Computed values

1. rutile O2Ti, W dopant on a Ti site, charge +2: r2SCAN (remark: such values missed their lab check) initial-state O 1s binding-energy shift from the perfect crystal (one atom 1.9 Å from the defect's centre, the lower in value of 2 sorts there) 0.30 eV, initial-state O 1s binding-energy shift from the perfect crystal (mean over 4 atoms 1.9 Å from the defect's centre, the higher in value of 2 sorts there) 0.44 eV, initial-state O 1s binding-energy shift from the perfect crystal (one atom 2.0 Å from the defect's centre) 0.22 eV, initial-state O 1s binding-energy shift from the perfect crystal (mean over 4 atoms 3.5 Å from the defect's centre, the lower in value of 2 sorts there) -0.10 eV, initial-state O 1s binding-energy shift from the perfect crystal (mean over 3 atoms 3.5 Å from the defect's centre, the higher in value of 2 sorts there) -0.05 eV, initial-state O 1s binding-energy shift from the perfect crystal (mean over 2 atoms 4.6 Å from the defect's centre) 0.13 eV
2. a-In–Ga–Zn–O with cation ratio In:Ga:Zn = 10:1:1, O atom (bonded to 3 In; to 3 In and 1 Zn without the defect; 2.75 Å from the defect) at an O vacancy (charge 0; the missing O was bonded to 3 In; nearest metals In at 1.8 Å, In at 2.3 Å, In at 2.3 Å, In at 3.1 Å and In at 3.6 Å): HSE06 on r²SCAN geometries (remark: such values missed their lab check; a learned potential made the glass; it may ionize in a larger cell) quadrupole coupling C_Q of ¹⁷O 3.55 MHz
3. 3C-CSi, Cl dopant on a C site, 3C polytype, charge +2, spin 1/2, about Td symmetry, nucleus: C with 4 Si at 1.88 to 1.89 Å, 5.25 Å from the atom with the most spin, mean of 4 alike: HSE06 (remark: the cell is far too small for this state) isotropic ¹³C hyperfine coupling a 11.3 MHz, axial ¹³C hyperfine coupling b (A∥ = a + 2b) 0.02 MHz, net spin on the atom (in its Voronoi cell) 0.002 electrons, net s spin on the atom (in its PAW sphere) 0.002 electrons
4. amorphous In-Ga-Zn oxide (In:Ga:Zn = 1:2:1), Ga atom (neighbours O at 1.81, 1.84 and 1.86 Å; nearest metal Zn at 2.86 Å; 3.18 Å from the defect) with the most spin in its sphere at an O vacancy holding one H (charge 0; as H on metal; the missing O was bonded to 1 In, 1 Ga and 1 Zn; nearest metals Ga at 1.8 Å, In at 2.1 Å, Zn at 2.5 Å, Ga at 2.9 Å and Zn at 3.1 Å): LAK on r²SCAN geometries (remark: not checked against measurements; a learned potential made the glass; it may ionize in a larger cell; the isotropic part lacks core polarization; this form is never the stable one in HSE06) isotropic ⁶⁹Ga hyperfine coupling 1129 MHz, principal ⁶⁹Ga hyperfine value (smallest in size) 1067 MHz, principal ⁶⁹Ga hyperfine value (middle in size) 1071 MHz, principal ⁶⁹Ga hyperfine value (largest in size) 1249 MHz
5. clean C54-TiSi2(001), N atom (in C8H24N4Ta; bonded to 2 C and Ta; N-C 1.44 to 1.46 Å, N-Ta 2.04 Å) of reacted Ta(NMe2)5 (split into C8H24N4Ta (on Si and Ti) and C2H6N (on Ti)), coverage 0.64 per nm²: PBEsol ΔSCF on r²SCAN+rVV10 geometries (remark: not checked against measurements; the thin slab distorts; the surface is metastable, as it has a lower form; other products may be lower) core-level N 1s binding-energy shift (relative to N bonded to 2 C and Ta in gaseous Ta(NMe2)5, the mean over its unlike such atoms, after adding the adsorbate-free surface's work function) -0.66 eV
6. N occupying the oxygen site in amorphous 3:1:1 In-Ga-Zn oxide, at an O site originally bonded to In at 2.03 Å, In at 2.06 Å, In at 2.09 Å: r2SCAN (remark: a learned potential made the glass; not checked against measurements, and a related check on crystals missed; a single hole may be bound too weakly; one site in one model) effective correlation energy U 0.18 eV
7. wurtzite GaN, interstitial Ir atom, in its lowest form at each charge: DD-r²SCAN (remark: not checked against measurements) transition level above valence band (+1/0) 2.45 eV, pressure coefficient of the transition level's height above the valence band (+1/0) 5 meV/GPa, pressure coefficient of the transition level's depth below the conduction band (+1/0) 33 meV/GPa
8. gaseous SiH2(OSiH3), name: dihydrido(siloxo)silicon: r²SCAN-D4//ωB97X-D3(BJ) (remark: not checked against measurements) vertical ionization energy 8.37 eV, adiabatic ionization energy 7.26 eV, vertical electron affinity 0.60 eV, adiabatic electron affinity 1.35 eV, anion vertical detachment energy 2.11 eV
9. reactant complex (RC) for the ligand-exchange reaction Si(CH3)4 + AlCl3 → SiCl(CH3)3 + Al(CH3)Cl2 in the gas phase, singlet: ωB97M-V//ωB97X-D3(BJ) (remark: not checked against measurements) enthalpy at 298 K relative to the separated reactants -35.4 kJ/mol
10. reaction Ta((CH3)3CN)(N(CH3)2)2* → Ta(N(CH3)2)2* + (CH3)3CN* on Al-terminated Al3Ta(110): rev-vdW-DF2 (remark: this method puts whole depositions too far uphill) reaction energy (each species adsorbed separately) 0.35 eV
11. BiCl3/hydroxylated α-Al2O3(0001), bridging OH density 15.3 nm⁻², coverage 0.73 per nm², intact: HSE06-D3//r²SCAN+rVV10 (remark: not checked against measurements) adsorption energy (negative if bound) -2.23 eV
12. EtCp adlayer on Al/Ir-terminated IrAl(110), 1.02 nm² cell: rev-vdW-DF2 (remark: not checked against measurements; a forced packing, past saturation) mean formation energy per adsorbate (4.9 per nm², against CH4(g) and H2(g)) 6.95 eV
13. one phosphorus atom incorporated on the silicon sublattice of CoSi2 at 1.9 Å below the Co/Si-terminated (110) face: BEEF-vdW on rescaled rev-vdW-DF2 geometries (remark: the same calculation in rev-vdW-DF2 missed its lab check on pure metals) substitution energy (P taken from gaseous PH3 minus 3/2 H2, Si returned to solid Si) 0.03 eV, segregation energy (from the like site 3.8 Å deep, negative if this site is favored) 0.07 eV
14. (110)/(114)[1-10] asymmetric tilt CSL boundary (Σ = 3) in B1-phase TaC: r2SCAN (remark: not checked against measurements) work of separation to the crystal's plain, relaxed faces 4.58 J/m², work of cleaving the perfect crystal on the boundary's planes 6.10 J/m²
15. the reaction CH2C* → CHC* + H* on W(110): RPBE//rev-vdW-DF2 (remark: not checked against measurements) reaction energy (each species adsorbed separately) -1.09 eV
16. gas-phase dissociative electron attachment e⁻ + acnac → CH3C(O)CHC(CH3)N⁻ + CH3, parent molecule: the neutral radical of the 4-methylamino-3-penten-2-onato ligand: ωB97M-V//ωB97X-D3(BJ) (remark: not checked against measurements) thermochemical threshold energy at 0 K 0.84 eV